According to AM05, a substitutional Cu impurity at the Mg site (Cu_Mg) in antiperovskite MgCo3C (25% Cu) has a N(E) within ~0.4 eV of EF of 1.094 states/eV per atom, a spin polarisation in the vicinity of the Fermi level of -34.83 %, a net μ_spin per cell of 5.049 μB and a highest spin moment of any atom of 0.450 μB.

According to LDA, a neutral In vacancy (V_In) (4-fold site) in ordered In1.5Ga1.5S4 (Imm2, No. 44) (28-atom cell) has a N(E) within ~0.4 eV of EF of 0.115 states/eV per atom.

According to r2SCAN-L, W substituting for V in ZrVAg (P4/nmm) (1 in 8) has a N(E) within ~0.4 eV of EF of 0.886 states/eV per atom.

At the HLE17 level, Cu8 Hf1 In3 (P1, No. 1) shows a N(E) within ~0.4 eV of EF of 0.321 states/eV per atom.